Computed values

perovskite SrTiO3 with 4 Ba for Sr in 8 formula units, one quasi-random cell, (111) film clamped to the lattice of SrRuO3, space group Cc, pseudocubic axes a ≤ b ≤ c by PBEsol on r2SCAN+rVV10 geometries (remark: not checked against measurements; for one orientation of the dopants) → mean Z*aa(Ti) 6.87 e, mean Born charge of titanium in the b direction 6.87 e, mean Z*cc(Ti) 6.85 e, mean Z*aa(O) -3.18 e, mean Born charge of oxygen in the b direction -3.18 e, mean Z*cc(O) -3.18 e
rutile TiO2–HfO2 with (101) superlattice ordering, layer thicknesses of 3 and 1 cation planes, stress-free P21/c structure, axes labeled as in ideal rutile by PBEsol on r2SCAN+rVV10 geometries (remark: not checked against measurements; the rutile cell can't hold a distortion that may lower it) → mean Z*aa(Ti) 6.06 e, mean Born charge of titanium in the b direction 6.26 e, mean Z*cc(Ti) 6.96 e, mean Z*aa(Hf) 5.50 e, mean Born charge of hafnium in the b direction 5.44 e, mean Z*cc(Hf) 7.74 e
perovskite cell of 8 BaTiO3 units with co-substitution of 4 Ba by Y and 4 Ti by Al, one SQS realization, zero-stress geometry, s.g. P1, a ≤ b ≤ c in pseudocubic notation by PBEsol on r2SCAN+rVV10 geometries (remark: not checked against measurements) → mean Z*aa(Ti) 5.95 e, mean Born charge of titanium in the b direction 6.07 e, mean Z*cc(Ti) 5.51 e, mean Z*aa(Al) 3.44 e, mean Born charge of aluminum in the b direction 3.45 e, mean Z*cc(Al) 3.44 e
perovskite BaTiO3/CaTiO3 (111) superlattice, 1/1 layers, relaxed at zero stress, R3, referred to pseudocubic axes, a ≤ b ≤ c by PBEsol on r2SCAN+rVV10 geometries (remark: not checked against measurements) → mean Z*aa(Ti) 6.28 e, mean Born charge of titanium in the b direction 6.28 e, mean Z*cc(Ti) 6.28 e, mean Z*aa(O) -2.98 e, mean Born charge of oxygen in the b direction -2.98 e, mean Z*cc(O) -2.98 e